Computed values

clean MgO(100) surface, F atom (in F5W; bonded to W; one of 2 alike) of the adsorbed product of the step WF6 → WF5* + F*, adsorbed at an areal density of 0.71/nm²
functional: HSE06 ΔSCF on r²SCAN+rVV10 geometries
remark: its lab check passed, but had no case like this; the product may have lower forms
BE(F 1s) relative to E_vac of the surface prior to adsorption (single-line experimental calibration): 688.86 eV

W(001)/orthorhombic Hf0.5Zr0.5O2/W(001) stack with 6.0 extra O atoms per nm², added F atom (bonded to 2 Zr at 2.09 to 2.10 Å with an angle of 142°; 2.5 Å into the orthorhombic Hf0.5Zr0.5O2 from the electrode's outer plane that the polarization points towards) at interstitial F (2.5 Å into the orthorhombic Hf0.5Zr0.5O2 from the electrode's outer plane that the polarization points towards) in a stack
functional: r²SCAN ΔSCF
remark: atoms' shifts narrowly missed their lab check; one small model of the interface; the stack has a lower, rebuilt form; includes a wider rearrangement of the stack; the oxide's binding energies are probably too high
F 1s BE (vs. E_F, calibrated to one measured line): 685.30 eV

α-cristobalite SiO2(101) with 4.9 F per nm², F atom (in CF2; bonded to C; one of 2 alike) of reacted CF2 (turned into CF3 (with F from the slab, on Si)), coverage 0.61 per nm²
functional: PBEsol ΔSCF on r²SCAN+rVV10 geometries
remark: its lab check passed, but had no case like this; other products may be lower
BE(F 1s) relative to E_vac of the surface prior to adsorption (single-line experimental calibration): 693.64 eV

bare anatase-phase TiO2 (101) substrate, F atom (in ClF2; bonded to Cl; F-Cl 1.64 Å) of reacted ClF3 (split into ClF2 (on O) and F (on Ti)), adsorbed at an areal density of 0.86/nm²
functional: HSE06 ΔSCF on r²SCAN+rVV10 geometries
remark: its lab check passed, but had no case like this; other products may be lower; less sure, as electrons probably drifted into a level that the hole pulls down
BE(F 1s) relative to E_vac of the surface prior to adsorption (single-line experimental calibration): 692.34 eV